Compound	Space group	Method	Remark	Formation energy per atom [eV per atom]	expt.
Nb₂Ru	I4/mmm	rMS-RPBEl	-	-0.21	-
AuAlS2	P3m1	r2SCAN	-	-0.69	-
chalcopyrite ZnSiAs₂	I4̄2d	r2SCAN	-	-0.28	formation enthalpy = -92.9 kJ/mol
ordered Hg₀.₄Zn₀.₆Se₀.₄Te₀.₆	R3m	HSE06	-	-0.52	-
Ga5As4Sb	R3m	optB86b-vdW	doubtful: it includes the strain energy of another functional's geometry	-0.25	-
TaMoIr₂	I4̄m2	MACE-MPA-0 (machine-learned potential)	-	-0.33	-
Y₃LiNiCuAl₃	P6̄	r2SCAN	-	-0.43	-
BeMg₃SeTe₂S	Cm	r²SCAN+D3(BJ)	doubtful: it includes the strain energy of another functional's geometry	-1.01	-
L12 TiNi₃	-	PET-OMat-S (machine-learned potential)	-	-0.47	TiNi3 (hexagonal, P63/mmc): formation enthalpy = -33.5 kcal/mol (298 K)
NbMoSi	Ima2	TPSS	doubtful: it includes the strain energy of another functional's geometry	-0.50	-
Ba₃HfZrTiO₉	P3m1	LDA	doubtful: it includes the strain energy of another functional's geometry	-3.69	-
In6TeS5	Cm	PET-OMAD-S+D3(BJ) (machine-learned potential)	-	-0.51	-
InAl₂NSb₂	Imm2	r2SCAN	-	-0.31	-
VTa	Cmmm	r²SCAN+D3(BJ)-ATM	-	0.09	-
MgYScPt₂	I4̄m2	PET-OMat-S (machine-learned potential)	-	-0.95	-
Cd5SSe3Te	I4mm	SOGGA	-	-0.39	-
CuAgSiSe3	P21	LDA	doubtful: it includes the strain energy of another functional's geometry	-0.20	-
MoZr₃Nb₂N₆	P6̄m2	HSE06	-	-1.28	-
Ca₂La₂IrRu₃Sn₄	Fmm2	PBEsol	-	-0.51	-
ordered ScGe₀.₅Sn₀.₅O₃	R3	r2SCAN	-	-2.55	-
BaAu5	F-43m	HSE06	-	-0.37	-
LiCaP	P6̄2m	optB88-vdW	-	-1.20	-
Al₂GaAs₃	R3	HSE06	-	-0.56	-
TaAuAl	I4mm	PBEsol	-	-0.26	-